Computed values

formula	case	method	WF [eV]
BiCu	Sb_Bi (11-fold site) in a sheet, 1 out of 16	r2SCAN	3.85